Simulation summary

| formula | system | theory | remark | result |
|---|---|---|---|---|
| interface between Zr3Au and GaN(000-1) | - | r2SCAN with HSE06 band edges | this method failed its lab check | barrier height ΦBn 0.42 eV; barrier height ΦBp 2.73 eV |
| WN(10-10) [P-6m2] contact on CuAlO2(01-12) [R-3m] | - | r2SCAN+rVV10 with HSE06 band edges | this method failed a lab check: a barrier's change between two metals on one substrate | barrier height ΦBn 1.85 eV; barrier height ΦBp 1.65 eV |
| interface between TaIr3 and c-BN(001) | - | r2SCAN with HSE06 band edges | this method failed its lab check | barrier height ΦBn 3.56 eV; barrier height ΦBp 2.22 eV |
| Co2Si(100) [Pnma] contact on SiO2(001) [P41212] | - | r2SCAN+rVV10 with HSE06 band edges | this method failed a lab check: a barrier's change between two metals on one substrate | barrier height ΦBn 3.65 eV; barrier height ΦBp 3.90 eV |
| P21/m TaS3(10-1) on R-3m CdCl2(0001) | - | r2SCAN+rVV10 with HSE06 band edges | this method failed a lab check: a barrier's change between two metals on one substrate | barrier height ΦBn 0.95 eV; barrier height ΦBp 3.91 eV |
| Pt(111) on LaAlO3(11−20) | - | r2SCAN+rVV10 with HSE06 band edges | - | barrier height ΦBn 2.44 eV |
| YPd3(100) [Pm-3m] contact on Cu2CdGeSe4(001) [I-42m] | - | r2SCAN+rVV10 with HSE06 band edges | this method failed a lab check: a barrier's change between two metals on one substrate | barrier height ΦBn 0.27 eV; barrier height ΦBp 0.56 eV |
| interface between Gd3Si5 and AlGaSb2(001) | - | r2SCAN with HSE06 band edges | this method failed a lab check: a barrier's change between two contacts on one III–V crystal; this method failed a lab check: a barrier's change between two nitrides or other such compounds on Si or Ge; 4f levels left out | barrier height ΦBn 0.33 eV; barrier height ΦBp 0.52 eV |
| SrRuO3(010) [Pnma] contact on TiO2(112) [I41/amd] | - | r2SCAN+rVV10 with HSE06 band edges | this method failed a lab check: a barrier's change between two metals on one substrate | barrier height ΦBn 0.29 eV; barrier height ΦBp 3.30 eV |
| interface between RhGa and CdSe(0001) | - | r2SCAN with HSE06 band edges | this method failed its lab check | barrier height ΦBn 0.29 eV; barrier height ΦBp 1.12 eV |
| amorphous Hf0.9Nb0.1O2.05 on GaN | - | r2SCAN with hybrid band edges | a learned potential made the glass; this method failed a lab check: barrier for electrons | CBO (Hf0.9Nb0.1O2.05 relative to GaN) 1.754 eV |
| Ti2AlN(0001) [P63/mmc] contact on InGaP2(100) [P-4m2] [zincblende (110)] | - | r2SCAN+rVV10 with HSE06 band edges | this method failed a lab check: a barrier's change between two metals on one substrate | barrier height ΦBn 0.63 eV; barrier height ΦBp 1.15 eV |
| WC(10-10) [P-6m2] contact on PdF4(010) [Fdd2] | - | r2SCAN+rVV10 with HSE06 band edges | this method failed a lab check: a barrier's change between two metals on one substrate | barrier height ΦBn 0.98 eV; barrier height ΦBp 1.98 eV |
| In(101) on diamond-structured C(001) | - | r2SCAN+rVV10 with HSE06 band edges | - | barrier height ΦBn 4.36 eV |
| interface between RhAs and 4H-SiC(0001) | - | r2SCAN with HSE06 band edges | this method failed its lab check | barrier height ΦBn 1.28 eV; barrier height ΦBp 1.86 eV |
| interface between Rh2Sb and β-Ga2O3(100) | - | r2SCAN with HSE06 band edges | this method failed its lab check | barrier height ΦBn 0.84 eV; barrier height ΦBp 3.35 eV |
| TmAu(111) [Pm-3m] contact on SrMg2As2(0001) [P-3m1] | - | r2SCAN+rVV10 with HSE06 band edges | this method failed a lab check: a barrier's change between two metals on one substrate; 4f levels left out | barrier height ΦBn 0.59 eV; barrier height ΦBp 1.27 eV |
| Y(0001) on SrF2(111) | - | r2SCAN+rVV10 with HSE06 band edges | - | barrier height ΦBn 1.58 eV |
| MoP(10-11) [P-6m2] contact on MgSiAs2(001) [I-42d] | - | r2SCAN+rVV10 with HSE06 band edges | this method failed a lab check: a barrier's change between two metals on one substrate | barrier height ΦBn 1.04 eV; barrier height ΦBp 0.72 eV |
| Co(0001) on CaTiO3(001) | - | r2SCAN+rVV10 with HSE06 band edges | - | barrier height ΦBn 0.14 eV |
| Ni3Sn4(20-1) [C2/m] contact on LaNbO4(010) [C2/c] | - | r2SCAN+rVV10 with HSE06 band edges | this method failed a lab check: a barrier's change between two metals on one substrate | barrier height ΦBn 0.92 eV; barrier height ΦBp 4.34 eV |
| As in place of Ge at the interface of TiGe2(010) on Ge(001) | 1.24×10¹⁴ per cm² | HSE06 | an idealized interface; the same calculation in r2SCAN failed its lab check | n-type SBH 0.59 eV; Schottky barrier height for holes 0.16 eV |
| Cu3Au(111) on Zr-terminated CaZrO3(010) | - | r2SCAN+rVV10 with HSE06 band edges | - | barrier height ΦBn 2.48 eV |
| Th(100) [Fm-3m] contact on PrOBr(001) [P4/nmm] | - | r2SCAN+rVV10 with HSE06 band edges | this method failed a lab check: a barrier's change between two metals on one substrate; 4f levels left out | barrier height ΦBn 0.98 eV; barrier height ΦBp 4.40 eV |
| TaIr3(110) [Pm-3m] contact on KMgH3(110) [Pm-3m] | - | r2SCAN+rVV10 with HSE06 band edges | this method failed a lab check: a barrier's change between two metals on one substrate | barrier height ΦBn 2.04 eV; barrier height ΦBp 1.58 eV |
| interface between Zr2Ni and 3C-SiC(001) | - | r2SCAN with HSE06 band edges | this method failed its lab check | barrier height ΦBn 0.48 eV; barrier height ΦBp 1.74 eV |
| amorphous Ca0.7Ti0.3O1.3 on GaN | - | r2SCAN with hybrid band edges | a learned potential made the glass; this method failed a lab check: barrier for electrons | CBO (Ca0.7Ti0.3O1.3 relative to GaN) 1.61 eV |
| Ni(001) on HfSiO4(101) | - | r2SCAN+rVV10 with HSE06 band edges | - | barrier height ΦBn 3.52 eV |
| NbN on AlN(000-1) | - | r2SCAN with HSE06 band edges | this method failed its lab check | barrier height ΦBn 1.33 eV; barrier height ΦBp 4.28 eV |
| Pd3Sn(110) [Pm-3m] contact on BAs(110) [F-43m] | - | r2SCAN+rVV10 with HSE06 band edges | this method failed a lab check: a barrier's change between two metals on one substrate | barrier height ΦBn 1.44 eV; barrier height ΦBp 0.32 eV |
| CoAl(110) on ThO2(110) (fluorite structure) | - | r2SCAN+rVV10 with HSE06 band edges | - | barrier height ΦBn 3.16 eV |
| MoO2(101) [P42/mnm] contact on InGaN2(010) [Pmc21] [wurtzite (10-10)] | - | r2SCAN+rVV10 with HSE06 band edges | this method failed a lab check: a barrier's change between two metals on one substrate | barrier height ΦBn -0.12 eV; barrier height ΦBp 1.71 eV |